Calculated properties

[r²SCAN-D4/SMD//B3LYP-D4] the aqueous cleavage of the Si-O bond of Si(OH)2F-OSi(OH)3 (a cluster model of SiO2) by HF2⁻ with NH4⁺, 3 further explicit waters, etchant at 1 mol/L, its parts already together, associative path (remark: this method missed its lab check): G_rel of the reactant complex (RC) at 25 °C, with the infinitely separated reactants set to zero = -6.3 kJ/mol, relative Gibbs energy of TS1 (Si-F formation, 25 °C, separated reactants taken as zero) = 13.3 kJ/mol, G(first intermediate, adduct) − G(separated reactants) at 25 °C = -2.3 kJ/mol, G_rel of intermediate 2 (adduct, 25 °C, reference: reactants at infinite separation) = 29.0 kJ/mol, free energy of the third transition state (Si-O bond breaking) with respect to the isolated reactants at 25 °C = 34.5 kJ/mol, product-complex free energy at 25 °C, referenced to the free reactants = -16.2 kJ/mol
[PBE0-D3(BJ)/SMD//B3LYP-D4] the aqueous cleavage of the Si-O bond of Si(OH)2(O⁻)-OSiH3 (a cluster model of SiO2 in an alkali) by OH⁻, 3 further explicit waters, etchant at 1 mol/L, associative path (remark: this method missed its lab check; continuum solvation is poor at so high a charge): G_rel of the reactant complex (RC) at 25 °C, with the infinitely separated reactants set to zero = -2.2 kJ/mol, relative Gibbs energy of TS1 (Si-O formation, 25 °C, separated reactants taken as zero) = 58.9 kJ/mol, ΔG of the adduct intermediate with respect to the separate reactants at 25 °C = 42.7 kJ/mol, G(TS2) − G(separated reactants) for the Si–O bond-breaking step at 25 °C = 43.9 kJ/mol, product-complex free energy at 25 °C, referenced to the free reactants = -10.3 kJ/mol
[PBE0-D3(BJ)/SMD//B3LYP-D4] Sn–O bond cleavage in Sn(OH)₃-OSn(OH)₃ (a cluster model of SnO₂) by F⁻ in aqueous solution, 2 further explicit waters, etchant at 1 mol/L, a path on which the metal first binds the new group (remark: this method missed its lab check; includes the metal's uptake of water; the metal may hold too few waters; forms with a further bridge, which can be much lower, were left out): G_rel of the reactant complex (RC) at 25 °C, with the infinitely separated reactants set to zero = -53.8 kJ/mol, Gibbs free energy difference ΔG at 25 °C of transition state 1 (Sn-F formation accompanied by H transfer) with respect to the sum of the isolated reactants = -40.8 kJ/mol, Gibbs free energy of the intermediate (bond intact, new non-water ligand on the metal) relative to the separated reactants at 25 °C = -92.3 kJ/mol, G(TS2) − G(separated reactants) for the Sn–O bond-breaking step at 25 °C = -51.4 kJ/mol, product-complex free energy at 25 °C, referenced to the free reactants = -63.9 kJ/mol
[PBE0-D3(BJ)/SMD//B3LYP-D4] aqueous cleavage of the Hf-N bond of Hf(NH2)3-NHHf(NH2)3 (a cluster model of a nitrogen-rich nitride of Hf) by acid hydrolysis with H3O⁺, 3 further explicit waters, etchant at 1 mol/L, hydrolysis (remark: this method missed its lab check; includes the metal's uptake of water; the metal may hold too few waters; forms with a further bridge, which can be much lower, were left out): G_rel of the reactant complex (RC) at 25 °C, with the infinitely separated reactants set to zero = -459.6 kJ/mol, ΔG‡ (Hf–N cleavage, 25 °C, vs. separated reactants) = -429.3 kJ/mol, product-complex free energy at 25 °C, referenced to the free reactants = -447.8 kJ/mol
[DLPNO-CCSD(T)/CBS//B3LYP-D4 plus ωB97M-V/SMD solvation] Ge-Si bond oxidation in an aqueous medium with HO₂⁻ as the oxidant (SiGe represented by a GeH₂(SiH₃)-SiH₃ cluster), no further explicit waters, etchant at 1 mol/L, multistep oxidation (remark: this method missed its lab check; with so few waters the separated reactants lie too high, so the etchant seems too reactive): G_rel of the reactant complex (RC) at 25 °C, with the infinitely separated reactants set to zero = 25.0 kJ/mol, relative Gibbs energy of TS1 (Si-O formation, 25 °C, separated reactants taken as zero) = 29.8 kJ/mol, ΔG(INT) vs. separated reactants (bond intact, 25 °C) = -20.2 kJ/mol, Gibbs energy of the second transition state relative to the separated reactants (Ge-O forms, Ge-Si breaks and O-O breaks, 25 °C) = 1.3 kJ/mol, product-complex free energy at 25 °C, referenced to the free reactants = -432.7 kJ/mol
[r²SCAN-D4/SMD//B3LYP-D4] the aqueous cleavage of the Si-O bond of SiF3-OSiH3 (a cluster model of SiO2) by OH⁻, 3 further explicit waters, etchant at 1 mol/L, associative path (remark: this method missed its lab check): G_rel of the reactant complex (RC) at 25 °C, with the infinitely separated reactants set to zero = 29.1 kJ/mol, G(first intermediate, adduct) − G(separated reactants) at 25 °C = -73.3 kJ/mol, Gibbs free energy change ΔG on going from the separated reactants to the second TS (Si–O bond formation) at 25 °C = -47.5 kJ/mol, G_rel of intermediate 2 (adduct, 25 °C, reference: reactants at infinite separation) = -48.9 kJ/mol, Gibbs free energy of TS3 (2 H transfers) relative to the separated reactants at 25 °C = -18.4 kJ/mol, G(INT3, adduct) − G(separated reactants) at 25 °C = -27.9 kJ/mol
[r²SCAN-D4/SMD//B3LYP-D4] the aqueous cleavage of the P-O bond of PO(OH)2-OPO(OH)2 (a cluster model of phosphosilicate glass) by HF with H3O⁺, 3 further explicit waters, etchant at 1 mol/L, its parts already together, associative path (remark: this method missed its lab check): G_rel of the reactant complex (RC) at 25 °C, with the infinitely separated reactants set to zero = -19.0 kJ/mol, ΔG‡(TS1) relative to separated reactants (P–F formation + 3 H transfers, 25 °C) = 52.4 kJ/mol, G(first intermediate, adduct) − G(separated reactants) at 25 °C = 47.0 kJ/mol, G_rel of intermediate 2 (adduct, 25 °C, reference: reactants at infinite separation) = 20.6 kJ/mol, ΔG(isolated reactants → TS3) at 25 °C with P-O bond breaking and H transfer in TS3 = 24.4 kJ/mol, product-complex free energy at 25 °C, referenced to the free reactants = -44.0 kJ/mol
[r²SCAN-D4/SMD//B3LYP-D4] Si–O bond cleavage in SiF₃-OSiH₃ (a cluster model of SiO₂) by H₂SO₄ in aqueous solution, 3 further explicit waters, etchant at 1 mol/L, its parts already together, associative path (remark: this method missed its lab check): G_rel of the reactant complex (RC) at 25 °C, with the infinitely separated reactants set to zero = 33.2 kJ/mol, G(first intermediate, adduct) − G(separated reactants) at 25 °C = 39.3 kJ/mol, G_rel of intermediate 2 (adduct, 25 °C, reference: reactants at infinite separation) = 58.2 kJ/mol, free energy of the third transition state (Si-O bond breaking) with respect to the isolated reactants at 25 °C = 62.9 kJ/mol, product-complex free energy at 25 °C, referenced to the free reactants = 51.4 kJ/mol
[ωB97M-V/SMD//B3LYP-D4] the aqueous cleavage of the Ge-Ge bond of GeH2(GeH3)-GeH3 (a cluster model of germanium) by F⁻, 3 further explicit waters, etchant at 1 mol/L, direct path with no adduct (remark: this method missed its lab check): G_rel of the reactant complex (RC) at 25 °C, with the infinitely separated reactants set to zero = 35.4 kJ/mol, Gibbs free energy change from the separated reactants to the bond-cleaved intermediate bearing a new group on the central atom at 25 °C = 134.2 kJ/mol, ΔG‡ of TS2 (Ge–O bond making with H transfer, 25 °C) measured from the separated reactants = 159.2 kJ/mol, product-complex free energy at 25 °C, referenced to the free reactants = 67.2 kJ/mol
[ωB97M-V/C-PCM//B3LYP-D4] Si-O bond breaking by aqueous HF/HCl etchant in the Si(CH₃)₃-OSiH₃ cluster model of low-k carbon-doped oxide, 3 further explicit waters, etchant at 1 mol/L, its parts already together, direct path with no adduct (remark: this method missed its lab check): G_rel of the reactant complex (RC) at 25 °C, with the infinitely separated reactants set to zero = 31.8 kJ/mol, ΔG‡ relative to separated reactants (Si–F forming, Si–O breaking, 3 H transfers, 25 °C) = 80.8 kJ/mol, product-complex free energy at 25 °C, referenced to the free reactants = 14.6 kJ/mol
[r²SCAN-D4/SMD//B3LYP-D4] aqueous-phase scission of the germanium–silicon bond in GeH(SiH₃)F-SiH₃ (a molecular model for SiGe) by the OH⁻ ion, 3 further explicit waters, etchant at 1 mol/L, associative path (remark: this method missed its lab check): G_rel of the reactant complex (RC) at 25 °C, with the infinitely separated reactants set to zero = 30.7 kJ/mol, G(first intermediate, adduct) − G(separated reactants) at 25 °C = -8.7 kJ/mol, G(INT2) − G(separated reactants) at 25 °C (bond broken, new group on the center) = 85.1 kJ/mol, ΔG(TS3, H transfer) vs. separated reactants at 25 °C = 82.8 kJ/mol, product-complex free energy at 25 °C, referenced to the free reactants = -24.1 kJ/mol
[ωB97M-V/C-PCM//B3LYP-D4] aqueous cleavage of the B-O bond of B(OH)2-OSi(OH)3 (a cluster model of borosilicate glass) by water (helped by F⁻), 3 further explicit waters, etchant at 1 mol/L, associative path (remark: this method missed its lab check): G_rel of the reactant complex (RC) at 25 °C, with the infinitely separated reactants set to zero = -3.9 kJ/mol, relative Gibbs energy of TS1 (B-O formation, 25 °C, separated reactants taken as zero) = 23.1 kJ/mol, G(first intermediate, adduct) − G(separated reactants) at 25 °C = 21.1 kJ/mol, relative Gibbs energy of TS2 (hydrogen transfer, 25 °C, separated reactants as zero) = 28.7 kJ/mol, G_rel of intermediate 2 (adduct, 25 °C, reference: reactants at infinite separation) = 11.3 kJ/mol, ΔG(isolated reactants → TS3) at 25 °C with B-O bond breaking and H transfer in TS3 = 39.1 kJ/mol
[r²SCAN-D4/SMD//B3LYP-D4] aqueous cleavage of the Hf-N bond of Hf(NH2)3-NHHf(NH2)3 (a cluster model of a nitrogen-rich nitride of Hf) by H3PO4, 3 further explicit waters, etchant at 1 mol/L, a path on which the metal first binds the new group (remark: this method missed its lab check; includes the metal's uptake of water; the metal may hold too few waters; forms with a further bridge, which can be much lower, were left out): G_rel of the reactant complex (RC) at 25 °C, with the infinitely separated reactants set to zero = -456.0 kJ/mol, relative Gibbs energy of TS1 (Hf-O formation, 25 °C, separated reactants taken as zero) = -450.4 kJ/mol, ΔG of the first intermediate (bond unbroken, new non-aqua ligand on the metal) vs. separated reactants at 25 °C = -561.0 kJ/mol, relative Gibbs energy of TS2 (hydrogen transfer, 25 °C, separated reactants as zero) = -523.0 kJ/mol, Gibbs energy of the 2nd intermediate with respect to the infinitely separated reactants at 25 °C (bond retained, new group other than water coordinated to the metal) = -554.7 kJ/mol, free energy of the Hf–O bond-forming transition state TS3 relative to the isolated reactants at 25 °C = -537.0 kJ/mol
[LC-ωPBE-D3(BJ)/SMD//B3LYP-D4] the aqueous cleavage of the Si-C bond of Si(CH3)3-CH3 (a cluster model of a low-k organosilicate) by OH⁻, 3 further explicit waters, etchant at 1 mol/L, direct path with no adduct (remark: this method missed its lab check): G_rel of the reactant complex (RC) at 25 °C, with the infinitely separated reactants set to zero = 29.6 kJ/mol, Gibbs energy of the transition state relative to the separated reactants (Si-O forms, Si-C breaks and 2 H transfers, 25 °C) = 191.2 kJ/mol, product-complex free energy at 25 °C, referenced to the free reactants = -73.4 kJ/mol
[ωB97M-V/C-PCM//B3LYP-D4] Zr–O bond cleavage in Zr(OH)₂F-OZr(OH)₃ (a cluster model of ZrO₂) by HF in aqueous solution, 3 further explicit waters, etchant at 1 mol/L, a path on which the metal first binds the new group (remark: this method missed its lab check; includes the metal's uptake of water; the metal may hold too few waters; forms with a further bridge, which can be much lower, were left out): G_rel of the reactant complex (RC) at 25 °C, with the infinitely separated reactants set to zero = -91.9 kJ/mol, Gibbs free energy difference ΔG at 25 °C of transition state 1 (Zr-F formation accompanied by H transfer) with respect to the sum of the isolated reactants = -74.0 kJ/mol, Gibbs free energy of the intermediate (bond intact, new non-water ligand on the metal) relative to the separated reactants at 25 °C = -128.9 kJ/mol, G(TS2) − G(separated reactants) for the Zr–O bond-breaking step at 25 °C = -119.4 kJ/mol, product-complex free energy at 25 °C, referenced to the free reactants = -143.0 kJ/mol
[LC-ωPBE-D3(BJ)/SMD//B3LYP-D4] Ge–Si bond cleavage in Ge(SiH₃)F₂-SiH₃ (a cluster model of SiGe) by HF in aqueous solution, 3 further explicit waters, etchant at 1 mol/L, direct path with no adduct (remark: this method missed its lab check): G_rel of the reactant complex (RC) at 25 °C, with the infinitely separated reactants set to zero = 19.1 kJ/mol, ΔG‡ relative to separated reactants (Ge–F forming, Ge–Si breaking, 3 H transfers, 25 °C) = 173.2 kJ/mol, product-complex free energy at 25 °C, referenced to the free reactants = -1.8 kJ/mol
[PBE0-D3(BJ)/SMD//B3LYP-D4] Si–N bond cleavage in Si(CH₃)(OH)₂-NHSiH₃ (a cluster model of SiCN) by HF in aqueous solution, 3 further explicit waters, etchant at 1 mol/L, associative path (remark: this method missed its lab check): G_rel of the reactant complex (RC) at 25 °C, with the infinitely separated reactants set to zero = 24.1 kJ/mol, relative Gibbs energy of TS1 (Si-F formation, 25 °C, separated reactants taken as zero) = 52.7 kJ/mol, ΔG of the adduct intermediate with respect to the separate reactants at 25 °C = 2.7 kJ/mol, G(TS2) − G(separated reactants) for the Si–N bond-breaking step at 25 °C = 10.1 kJ/mol, product-complex free energy at 25 °C, referenced to the free reactants = -35.0 kJ/mol
[ωB97M-V/SMD//B3LYP-D4] Ga–P bond cleavage in Ga(OH)₂(H₂O)-PH₂ (a cluster model of GaP) by HF in aqueous solution, 4 further explicit waters, etchant at 1 mol/L, a path on which the metal first binds the new group (remark: this method missed its lab check; includes the metal's uptake of water; the metal may hold too few waters): G_rel of the reactant complex (RC) at 25 °C, with the infinitely separated reactants set to zero = -12.1 kJ/mol, Gibbs energy at 25 °C of the hydrogen-transfer transition state TS1 with respect to the infinitely separated reactants = 42.3 kJ/mol, Gibbs energy of the first intermediate relative to the separated reactants (with the bond whole and no new group other than water on the metal, 25 °C) = 24.3 kJ/mol, Gibbs free energy change ΔG on going from the separated reactants to the second TS (Ga–F bond formation) at 25 °C = 37.8 kJ/mol, Gibbs energy of the 2nd intermediate with respect to the infinitely separated reactants at 25 °C (bond retained, new group other than water coordinated to the metal) = -17.4 kJ/mol, product-complex free energy at 25 °C, referenced to the free reactants = -33.8 kJ/mol
[LC-ωPBE-D3(BJ)/SMD//B3LYP-D4] the aqueous cleavage of the Si-C bond of Si(OH)3-CH2CH2SiH3 (a cluster model of SiC or SiCO) by F⁻, 3 further explicit waters, etchant at 1 mol/L, associative path (remark: this method missed its lab check): G_rel of the reactant complex (RC) at 25 °C, with the infinitely separated reactants set to zero = 18.6 kJ/mol, relative Gibbs energy of TS1 (Si-F formation, 25 °C, separated reactants taken as zero) = 60.6 kJ/mol, ΔG of the adduct intermediate with respect to the separate reactants at 25 °C = 47.1 kJ/mol, Gibbs energy at 25 °C of the second transition state, where the Si–C bond is cleaved and hydrogen is transferred, referenced to infinitely separated reactants = 181.0 kJ/mol, product-complex free energy at 25 °C, referenced to the free reactants = -51.6 kJ/mol
[ωB97M-V/SMD//B3LYP-D4] the aqueous cleavage of the Si-N bond of Si(OH)3-N(SiH3)2 (a cluster model of silicon nitride) by H3PO4 with H3O⁺, 3 further explicit waters, etchant at 1 mol/L, its parts already together, associative path (remark: this method missed its lab check): G_rel of the reactant complex (RC) at 25 °C, with the infinitely separated reactants set to zero = 16.6 kJ/mol, relative Gibbs energy of TS1 (Si-O formation, 25 °C, separated reactants taken as zero) = 49.9 kJ/mol, ΔG of the adduct intermediate with respect to the separate reactants at 25 °C = 22.0 kJ/mol, G(TS2) − G(separated reactants) for the Si–N bond-breaking step at 25 °C = 27.6 kJ/mol, product-complex free energy at 25 °C, referenced to the free reactants = -20.4 kJ/mol
[r²SCAN-D4/SMD//B3LYP-D4] aqueous F⁻ attack on cluster-modeled low-k organosilicate (Si(OSiH₃)₃-CH₃) with Si-C bond rupture, 3 further explicit waters, etchant at 1 mol/L, associative path (remark: this method missed its lab check): G_rel of the reactant complex (RC) at 25 °C, with the infinitely separated reactants set to zero = 39.7 kJ/mol, relative Gibbs energy of TS1 (Si-F formation, 25 °C, separated reactants taken as zero) = 53.8 kJ/mol, ΔG of the adduct intermediate with respect to the separate reactants at 25 °C = 46.4 kJ/mol, Gibbs energy of the second transition state relative to the separated reactants (Si-O forms, Si-C breaks and H transfer, 25 °C) = 173.4 kJ/mol, product-complex free energy at 25 °C, referenced to the free reactants = -63.8 kJ/mol
[LC-ωPBE-D3(BJ)/SMD//B3LYP-D4] the aqueous oxidation of the Si-Si bond of Si(SiH3)(OH)2-SiH3 (a cluster model of silicon) by HO2⁻, 3 further explicit waters, etchant at 1 mol/L, multistep oxidation (remark: this method missed its lab check): G_rel of the reactant complex (RC) at 25 °C, with the infinitely separated reactants set to zero = -13.4 kJ/mol, relative Gibbs energy of TS1 (Si-O formation, 25 °C, separated reactants taken as zero) = 20.3 kJ/mol, ΔG of the adduct intermediate with respect to the separate reactants at 25 °C = 9.7 kJ/mol, G(TS2) − G(separated reactants) at 25 °C (TS2: Si–O formation, Si–Si and O–O cleavage, 3 H transfers) = 32.0 kJ/mol, product-complex free energy at 25 °C, referenced to the free reactants = -552.2 kJ/mol
[r²SCAN-D4/SMD//B3LYP-D4] Si–Si bond cleavage in the SiGe cluster model SiH₂(OH)-Si(SiH₃)₂GeH₃ by HF₂⁻ in aqueous solution, 3 further explicit waters, etchant at 1 mol/L, associative path (remark: this method missed its lab check): G_rel of the reactant complex (RC) at 25 °C, with the infinitely separated reactants set to zero = 15.7 kJ/mol, G(first intermediate, adduct) − G(separated reactants) at 25 °C = 58.3 kJ/mol, Gibbs energy of the second transition state relative to the separated reactants (Si-F forms, Si-O breaks and H transfer, 25 °C) = 76.7 kJ/mol, G_rel of intermediate 2 (adduct, 25 °C, reference: reactants at infinite separation) = 19.5 kJ/mol, Gibbs energy of the third transition state relative to the separated reactants (Si-Si breaks and H transfer, 25 °C) = 51.3 kJ/mol, free energy of the third intermediate, with the bond cleaved and a new group attached to the centre, with respect to the isolated reactants at 25 °C = 16.2 kJ/mol
[ωB97M-V/SMD//B3LYP-D4] the aqueous cleavage of the Si-N bond of SiF3-NH2 (a cluster model of silicon nitride) by H3PO4, 3 further explicit waters, etchant at 1 mol/L, associative path (remark: this method missed its lab check): G_rel of the reactant complex (RC) at 25 °C, with the infinitely separated reactants set to zero = 30.3 kJ/mol, G(first intermediate, adduct) − G(separated reactants) at 25 °C = 19.4 kJ/mol, G_rel of intermediate 2 (adduct, 25 °C, reference: reactants at infinite separation) = -37.7 kJ/mol, free energy of the Si–O bond-forming transition state TS3 relative to the isolated reactants at 25 °C = -10.0 kJ/mol, G(INT3, adduct) − G(separated reactants) at 25 °C = -57.7 kJ/mol, Gibbs energy of the fourth transition state relative to the separated reactants (Si-N breaks and 4 H transfers, 25 °C) = 9.5 kJ/mol